Calculated properties

trigonal Hf2NiCu3AlGa (space group P3m1), 1 + 1 superlattice by DFT (PBEsol) -> average DOS within approximately ±0.4 eV of the Fermi level 0.455 states/eV per atom
tetragonal CoCu3 (space group I4/mmm) by DFT (PBEsol) -> average DOS within approximately ±0.4 eV of the Fermi level 1.040 states/eV per atom, degree of spin polarisation around E_F -68.34 %, maximum local spin moment 1.370 Bohr magnetons
tetragonal PtAlIn (space group P4/mmm), 2 + 2 superlattice by MS-B86bl -> average DOS within approximately ±0.4 eV of the Fermi level 0.374 states/eV per atom
hexagonal MnWP2 (space group P63/mmc) by WC -> average DOS within approximately ±0.4 eV of the Fermi level 0.524 states/eV per atom, degree of spin polarisation around E_F -6.97 %, maximum local spin moment 1.567 Bohr magnetons
tetragonal Ta4MnP (space group P4/mcc) by optB86b-vdW -> average DOS within approximately ±0.4 eV of the Fermi level 0.949 states/eV per atom
hexagonal VPt2Ga (space group P63/mmc) by DFT (LDA) -> average DOS within approximately ±0.4 eV of the Fermi level 1.219 states/eV per atom, degree of spin polarisation around E_F 3.71 %, maximum local spin moment 0.056 Bohr magnetons
hexagonal LaCeCu2Si2 (space group P-6m2), 2 + 2 superlattice by TASK -> average DOS within approximately ±0.4 eV of the Fermi level 0.817 states/eV per atom, degree of spin polarisation around E_F 62.48 %, maximum local spin moment 0.737 Bohr magnetons
MgAu2Al (space group P63/mmc) by rSCAN -> average DOS within approximately ±0.4 eV of the Fermi level 0.207 states/eV per atom